Calculated properties

With ωB97M-V//PBE0-D3(BJ), we obtain for the gas-phase reaction MoBr5 + NH3 → MoBr4(NH2) + HBr (remark: not checked against measurements) a ΔH(298 K) of reaction of -7.1 kJ/mol, a Gibbs free energy of reaction at 298 K and 1 bar of -5 kJ/mol, a Gibbs free energy of reaction at 500 K and 1 bar of -4 kJ/mol and a Gibbs free energy of reaction at 700 K and 1 bar of -4 kJ/mol.
Calculations on a Co interstitial (Coᵢ) in 4H-silicon carbide (net spin 1 μB at charge 0 and 0 μB at charge -1) with HSE06 + one-dimensional multiphonon theory (remark: one charge is never the lowest (negative U); other routes probably dominate; such values missed their lab check badly, and real capture can be far faster) yield an electron-capture cross section of the 0 charge state at room temperature, direct multiphonon process of 2.2e-18 cm², an electron-capture cross section of the 0 charge state at 150 K, direct multiphonon process of 2.1e-18 cm², an electron-capture cross section of the 0 charge state at 450 K, direct multiphonon process of 3.2e-18 cm², a C_n (300 K, direct multiphonon capture, defect charge q = 0 before capture) of 4.3e-11 cm³/s and an activation energy of the electron capture cross-section near 300 K, charge state 0 of 0.02 eV.
Calculations on a vacant O site adjacent to C incorporated on the O sublattice (VO–CO) in monoclinic hafnium oxide (P2₁/c) (charge -1, spin 1/2, on the O site with 4 Hf at a mean 2.20 Å and the O site with 3 Hf at a mean 2.08 Å, about C1 symmetry, nucleus: Hf with 5 O at 2.06 to 2.30 Å and 1 C at 2.09 Å, 3.43 Å from the atom with the most spin) with DD-PBE0 on HSE06 geometries (remark: hardly checked against measurements for such a metal; the orbital term is left out, and may be large; the isotropic part lacks core polarization) yield a Hf-177 isotropic HFCC of 16.4 MHz and a ¹⁷⁷Hf dipolar HFC A_dip (A∥ = A_iso + 2A_dip) of 5.71 MHz.
With r2SCAN+rVV10, we obtain for a 2-atom Ir cluster on a single sheet of h-BN (unreacted with the surface) (remark: this method missed its lab check) an energy of the heaped or upright form less the flat-lying form of -0.47 eV.
Calculations on a Ga atom (neighbours O at 1.84, 1.85, 1.86 and 1.87 Å; nearest metal Ga at 3.07 Å; 4.65 Å from the defect) at an O vacancy (charge +1; the missing O was bonded to 1 In and 2 Ga; nearest metals Ga at 1.5 Å, Ga at 2.0 Å, In at 2.5 Å, Ga at 3.3 Å and Ga at 3.6 Å) in amorphous InGaO_x (In/Ga = 1/5) with r²SCAN (remark: a learned potential made the glass; this form is never the stable one in HSE06) yield a N_s↑ − N_s↓ in the atom's PAW sphere of 0.002 electrons, a p-orbital spin population in the atom's PAW sphere of 0.001 electrons and a net spin of d character in the atom's projector augmented-wave sphere of 0.001 electrons.
With r2SCAN ΔSCF on r2SCAN+rVV10 geometries, we obtain for a C atom (in C2H3O2; bonded to 2 O and C) of reacted acetic acid (split into C2H3O2 (on Mg) and H (on O)) on clean MgO(100) (coverage 0.71 per nm²) (remark: not checked against measurements; other products may be lower) a ΔBE_initial-state(C 1s) vs. C bonded to 2 O and C in AcOH(g) of -0.87 eV.
Calculations on a random atom in amorphous multicomponent oxide with In, Ga and Zn cations in a mole ratio of 1:2:1 (defect-free) with HSE06 ΔSCF on r2SCAN geometries (remark: not checked against measurements; a learned potential made the glass) yield an In 3d core-level shift (CLS) from the mean In 3d BE of the defect-free film, maximum across 8 sites of 0.62 eV, an intersite spread in the chemical shift of the In 3d photoelectron binding energy (1σ, 8 sites) of 0.37 eV, an avg. ΔBE(In 3d) (5 sites bonded to 5 O, vs. mean In BE of the defect-free film) of 0.26 eV, an avg. ΔBE(In 3d) (3 sites bonded to 6 O, vs. mean In BE of the defect-free film) of -0.28 eV, a mean O 1s binding energy of 32 sites minus that of all O atoms in the defect-free film of 0.06 eV and a XPS binding-energy shift of O 1s from the oxygen average in the defect-free film (lowest value among 32 sites) of -0.86 eV.
Calculations on MoO(C6H6) adsorbed on Mo(111) with optB88-vdW//rev-vdW-DF2 (remark: the same calculation in rev-vdW-DF2 missed its lab check) yield an E_form using solid Mo and CH₄, H₂O and H₂ gases as references of 2.85 eV.
With scalar-relativistic r2SCAN, we obtain for an isolated neutral P–Mn atom pair (lowest electronic state found, spin-unrestricted) a N↑ − N↓ at 0.5 Å separation of 2, a N↑ − N↓ at 0.6 Å separation of 2, a N↑ − N↓ at 0.7 Å separation of 2, a N↑ − N↓ at 0.8 Å separation of 2, a N↑ − N↓ at 0.9 Å separation of 0.00 and a N↑ − N↓ at 1 Å separation of 0.00.
With r2SCAN+SOC, we obtain for LuOs₂Si₂ (I4/mmm) (r2SCAN structure) a ρ₀λ product along a (constant mean free path approximation) of 14.1 ×10⁻¹⁶ Ω m², a (ρ₀λ)_c, constant mean free path of 10.3 ×10⁻¹⁶ Ω m² and a resistivity × mean free path (constant MFP, based on direction-averaged conductivity) of 12.6 ×10⁻¹⁶ Ω m².
With r²SCAN, we obtain for a near-interface Si dangling bond with two O and one Si back-bonds at SiO₂ on Si(110) (1.4 Å into the amorphous SiO2 from interface 1, total charge 0, reaction: Si• + HCl → Si-Cl + H) (remark: one path at one site in one model; only H's modes are counted, with one too many at the saddle; not checked against measurements) a change in forward barrier height due to zero-point energy, for hydrogen of -0.123 eV, a forward-barrier shift from zero-point motion with deuterium of -0.087 eV, a zero-point correction to the reverse barrier with hydrogen of 0.036 eV, a zero-point vibrational energy correction to the reverse activation barrier, deuterium isotope of 0.026 eV, a zero-point energy contribution to ΔE of reaction, with hydrogen of -0.160 eV and a reaction-energy shift from zero-point motion for ²H of -0.113 eV.
With r2SCAN-D4/SMD//B3LYP-D4 with no outer waters, we obtain for the aqueous conversion of [Cu(C3H4N2)(H2O)5]²⁺ (octahedral, doublet, ligand bound by 1 ring N, protonated at ring N) to [Cu(C3H4N2)(H2O)4]²⁺ (square pyramidal, doublet, ligand bound by 1 ring N, protonated at ring N) (balanced by liquid water; ligand, in any protonation state: pyrazole) (remark: not checked against measurements) a standard Gibbs energy change (ΔG°, 25 °C) of 6.8 kJ/mol.
Calculations on Er-doped layered hexagonal AlN (16.7% of cation sites, layers held flat) (stress-free, one quasi-random Al40Er8N48 cell) with r2SCAN+rVV10 yield a volume per cation site of 21.71 Å3 and a c/a of 1.285.
With DLPNO-CCSD(T)/CBS//B3LYP-D4 plus ωB97M-V/SMD solvation, we obtain for the breaking of the silicon-silicon bond in SiH₂(SiH₃)-SiH₃ (a molecular model of silicon) by the HF₂⁻ ion in water (3 further explicit waters, etchant at 1 mol/L, associative path) (remark: this method missed its lab check; no saddle was found, so a constrained structure stands in for it) a G_rel of the second TS (Si–Si bond rupture, 25 °C, zero at the isolated reactants) of 116.0 kJ/mol.
With ωB97M-V/SMD//B3LYP-D4 with 12 explicit outer waters, we obtain for aqueous C2H7O7P2⁻ (singlet, closed by a hydrogen bond from an acidic OH to another of its oxygens, protonated at alcohol O and phosphoryl O ×3; ligand, in any protonation state: 1-hydroxyethane-1,1-diphosphonate) an average total IAO charge on the outer-sphere water molecules of -0.16 e.
With harmonic transition-state theory on RPBE//rev-vdW-DF2, we obtain for the reaction SiH2Cl2* → SiH2Cl* + Cl* on Si-terminated CoSi2(111) precovered with 6.3 CH2CHCH2 per nm² (1.12 nm² cell) (remark: the layer rearranges into a higher form than its reference, and a lower one may exist; the search may have missed a lower arrangement of the layer; only an estimate, as no saddle converged) a base-10 logarithm of the reaction probability per incident gas molecule at 300 °C, if not blocked by the layer of -82.4.
Calculations on gaseous ZrCl(NMe2) (name: chloro(dimethylamido)zirconium) with ωB97M-V//ωB97X-D3(BJ) (remark: a ground state's spin is unsure) yield a Zr 5s character of the vertically ionized orbital of 52 %, a Zr 4d character of the vertically ionized orbital of 39 %, a contribution from outside the free atoms' occupied shells to the orbital emptied by vertical ionisation of 6 % and an RMS radius of the orbital vacated by vertical ionization of 1.9 angstrom.
With CCSD(T)//ωB97X-D3(BJ), we obtain for the electron-impact fragmentation of SiH(CF₃) gas into a rearranged Si(CF₃)⁺ cation and the atomic anion H⁻ (remark: not checked against measurements) a 0 K thermochemical threshold energy of 9.13 eV.
Calculations on the reaction O-H* + Cu(dmap)2 → O-Cu(dmap)* + Hdmap (first ligand exchange; dmap = 1-dimethylamino-2-propoxo) on α-cristobalite SiO₂(101) surface with a single-silanol density of 4.9 nm⁻² (1.63 nm² cell) with ωB97M-V//r2SCAN+rVV10 (remark: not checked against measurements) yield an adsorption energy before reaction (negative if bound) of -1.91 eV, a reaction energy from separated reactants to separated products of -0.38 eV, an overall reaction energy at the best site found, separated reactants to separated products of -0.72 eV, a reaction energy from separated reactants to adsorbed products, before desorption of -1.93 eV and an energy of desorption of the gaseous product of 1.55 eV.
With HSE06, we obtain for a Pd interstitial (Pdᵢ) in α-alumina (R3̄c) (remark: a lower state may be missing; this method missed its lab check on levels) a zero-phonon line for hole capture in charge state 0 of 4.18 eV, a d_FC (hole capture, initial charge state 0) of 1.82 eV, an average phonon energy ⟨ħω⟩ for hole trapping at a defect of charge 0 of 64 meV, a HR factor S, lower limit (h⁺ capture, charge state 0) of 28.3, a classical activation energy for non-radiative capture of a hole by the defect with charge 0 of 0.77 eV and a luminescence peak if a centre of charge 0 captures a hole radiatively of 2.36 eV.
Calculations on dissociation of adsorbed Ta(CH₃) into Ta(CH₂)* and H* on Al-terminated Al₃Ta(110) with harmonic transition-state theory on RPBE//rev-vdW-DF2 (remark: the barrier may be too low, as DFT didn't follow the whole path) yield a base-10 logarithm of the forward reaction rate constant in s⁻¹ at 200 °C of 4.8, a base-10 logarithm of the forward reaction rate constant in s⁻¹ at 300 °C of 6.1, a base-10 logarithm of the forward reaction rate constant in s⁻¹ at 400 °C of 7.0 and a log10 of the reverse rate constant in s⁻¹ at 300 °C, per site at unit coverages of 9.8.
With PBEsol, we obtain for La-doped wurtzite Ga₀.₇₅Sc₀.₂₅N with La on 12.5% of cation sites (stress-free, one quasi-random Ga30Sc12La6N48 cell, lowest unconstrained path found for polarization reversal in 48 formula units) (remark: not checked against measurements) a polarization switching barrier of 48.5 meV per formula unit.
Calculations on MoO₂Br₂* + SiI₃* → MoO₂Br* + SiBrI₃* on tetragonal MoSi₂(112) (Si termination) with r2SCAN+rVV10//rev-vdW-DF2 (remark: the same calculation in rev-vdW-DF2 missed its lab check; further bonds break past the saddle) yield a reaction barrier referenced to the separately adsorbed reactants of 0.59 eV.
Calculations on the gas-phase dissociative electron attachment e⁻ + Co(CO)(NO)(OH2) → Co(NO)(OH2)⁻ (as loosely held pieces) + CO with r2SCAN-D4//ωB97X-D3(BJ) (remark: not checked against measurements) yield a 0 K thermochemical threshold energy of 1.53 eV.